DFT results

With MACE-MPA-0 (machine-learned potential), we obtain for NaCl-type erbium monosulfide(110) surface (9.7 Å thick layer) (remark: not the ground state) a surface energy of 0.87 J/m2.